Computed values

* CaPdZn (space group P-62m, no. 189): r²SCAN electronic density of states at the Fermi level N(E_F) 0.34 per eV per atom